## Ag<sub>6</sub>BaZn<sub>6</sub> (Immm, no. 71)
r2SCAN results
minimum Zn–Zn interatomic distance: 2.58 Å
d<sub>NN</sub>(Ag–Zn): 2.73 Å
minimum Ag–Ag interatomic distance: 2.77 Å
d<sub>NN</sub>(Ba–Ag): 3.34 Å

## TaZn5 (Cmmm)
r2SCAN results
minimum Zn–Zn interatomic distance: 2.55 Å
d<sub>NN</sub>(Ta–Zn): 2.71 Å

## Ba8PtGa2 (C2/m)
r2SCAN+rVV10 results
d<sub>NN</sub>(Ba–Pt): 3.11 Å
d<sub>NN</sub>(Ba–Ga): 3.37 Å

## Sr2Ag3In4Al (P-4m2)
r2SCAN results
d<sub>NN</sub>(Ag–In): 2.73 Å
d<sub>NN</sub>(In–Al): 2.79 Å
d<sub>NN</sub>(Sr–Ag): 3.51 Å

## BiGa<sub>2</sub>Zr<sub>5</sub> (I4/mcm, no. 140)
r2SCAN results
minimum Ga–Ga interatomic distance: 2.82 Å
d<sub>NN</sub>(Zr–Ga): 2.82 Å
d<sub>NN</sub>(Zr–Bi): 3.05 Å

## Ca3NiAl3Sn2 (P-62m)
r2SCAN results
d<sub>NN</sub>(Ni–Al): 2.72 Å
d<sub>NN</sub>(Ca–Ni): 2.90 Å
d<sub>NN</sub>(Al–Sn): 2.91 Å

## Pd<sub>7</sub>Sb<sub>2</sub>Sr<sub>3</sub> (P2/m, no. 10)
r2SCAN results
d<sub>NN</sub>(Pd–Sb): 2.56 Å
minimum Pd–Pd interatomic distance: 2.74 Å
d<sub>NN</sub>(Sr–Pd): 3.07 Å

## Y5SiSe4 (I4/m)
r2SCAN results
d<sub>NN</sub>(Y–Si): 2.78 Å
d<sub>NN</sub>(Y–Se): 2.89 Å

## CaLa<sub>4</sub>Zn (P4/mmm, no. 123)
r2SCAN results
d<sub>NN</sub>(La–Zn): 3.25 Å
minimum La–La interatomic distance: 3.64 Å
minimum Ca–Ca interatomic distance: 3.81 Å

## Cl<sub>5</sub>Sb (P6<sub>3</sub>/mmc, no. 194)
r2SCAN+rVV10 results
d<sub>NN</sub>(Sb–Cl): 2.31 Å

## Au<sub>3</sub>InMg<sub>2</sub>Sr<sub>3</sub> (Amm2, no. 38)
r2SCAN results
d<sub>NN</sub>(Mg–Au): 2.83 Å
d<sub>NN</sub>(Au–In): 2.95 Å
d<sub>NN</sub>(Sr–Au): 3.21 Å

## PSYZn (R-3m, no. 166)
r2SCAN+rVV10 results
d<sub>NN</sub>(Zn–P): 2.42 Å
d<sub>NN</sub>(Y–S): 2.61 Å

## Al<sub>2</sub>Ga<sub>9</sub>In (P4/mmm, no. 123)
r2SCAN results
d<sub>NN</sub>(Ga–Al): 2.83 Å
minimum Ga–Ga interatomic distance: 2.83 Å
d<sub>NN</sub>(In–Ga): 2.83 Å

## Ir<sub>3</sub>MgSb<sub>4</sub>Sr<sub>2</sub> (P-4m2, no. 115)
r2SCAN results
d<sub>NN</sub>(Ir–Sb): 2.62 Å
d<sub>NN</sub>(Mg–Sb): 2.78 Å
d<sub>NN</sub>(Sr–Sb): 3.48 Å

## KO<sub>12</sub>Th<sub>2</sub>V<sub>3</sub> (C2/c, no. 15)
r2SCAN results
d<sub>NN</sub>(V–O): 1.69 Å
d<sub>NN</sub>(Th–O): 2.36 Å
d<sub>NN</sub>(K–O): 2.79 Å

## Mg5Pd3Zn (P63/mcm)
r2SCAN results
d<sub>NN</sub>(Mg–Pd): 2.65 Å
minimum Mg–Mg interatomic distance: 2.76 Å
minimum Zn–Zn interatomic distance: 2.76 Å

## Cu<sub>4</sub>MnS<sub>7</sub>Si<sub>2</sub> (C2, no. 5)
r2SCAN results
d<sub>NN</sub>(Si–S): 2.11 Å
d<sub>NN</sub>(Cu–S): 2.28 Å
d<sub>NN</sub>(Mn–S): 2.41 Å

## NiSi<sub>2</sub>Ti<sub>2</sub> (C2/m, no. 12)
r2SCAN results
d<sub>NN</sub>(Ni–Si): 2.21 Å
d<sub>NN</sub>(Ti–Si): 2.55 Å

## AgSn2GeTe4 (P2/m)
r2SCAN+rVV10 results
d<sub>NN</sub>(Ge–Te): 2.97 Å
d<sub>NN</sub>(Ag–Te): 2.98 Å
d<sub>NN</sub>(Sn–Te): 3.09 Å

## C<sub>16</sub>H<sub>12</sub>Cl<sub>3</sub>NO<sub>3</sub> (P-1, no. 2)
r2SCAN+rVV10 results
d<sub>NN</sub>(C–H): 1.08 Å
minimum C–C interatomic distance: 1.21 Å
d<sub>NN</sub>(C–O): 1.21 Å
d<sub>NN</sub>(C–N): 1.37 Å
d<sub>NN</sub>(C–Cl): 1.77 Å

## C<sub>9</sub>H<sub>17</sub>B<sub>10</sub>NO (P-1, no. 2)
r2SCAN+rVV10 results
d<sub>NN</sub>(H–N): 1.01 Å
d<sub>NN</sub>(C–H): 1.08 Å
d<sub>NN</sub>(H–B): 1.18 Å
d<sub>NN</sub>(C–O): 1.22 Å
minimum C–C interatomic distance: 1.39 Å

## Fe<sub>2</sub>Mg (P6<sub>3</sub>/mmc, no. 194)
r2SCAN results
minimum Fe–Fe interatomic distance: 2.47 Å
d<sub>NN</sub>(Mg–Fe): 2.89 Å

## C16H8N4O4 (P-1)
r2SCAN+rVV10 results
d<sub>NN</sub>(H–O): 1.02 Å
d<sub>NN</sub>(H–N): 1.06 Å
d<sub>NN</sub>(C–H): 1.08 Å
d<sub>NN</sub>(C–O): 1.21 Å
d<sub>NN</sub>(C–N): 1.32 Å
minimum C–C interatomic distance: 1.38 Å

## Ag<sub>3</sub>Bi<sub>3</sub>MnSe<sub>8</sub> (R-3m, no. 166)
r2SCAN+rVV10 results
d<sub>NN</sub>(Mn–Se): 2.61 Å
d<sub>NN</sub>(Ag–Se): 2.80 Å
d<sub>NN</sub>(Bi–Se): 2.91 Å